Computed values

bare, unpassivated (001) surface of the monoclinic polymorph of HfO2, B atom (in BH4; bonded to 4 H, and to Hf of the surface) of reacted B2H6 (split into BH2 (on Hf and O) and BH4 (on Hf)), coverage 0.95 per nm²; HSE06 ΔSCF on r2SCAN+rVV10 geometries (remark: its lab check passed, but had no case like this; the surface is metastable, as it has a lower form; other products may be lower); B 1s BE (vs. E_vac of the adsorbate-free surface, one-point calibration to experiment): 194.11 eV